First-principles data

With PBEsol, we obtain for Ta₃Ag₂ (I4/mmm, tetragonal) a volume of 17.2 Å³ per atom.
With OFR2, we obtain for GeTiO₃ (P4mm, tetragonal) (under 16 GPa pressure) (remark: doubtful) a mean electron mass of 0.92 electron masses.